DFT results

Within r²SCAN, lithium metaplumbate (space group C2/c) (remark: without LO-TO splitting) is found to have a highest phonon wavenumber at q = 0 (without LO–TO splitting) of 575 1/cm.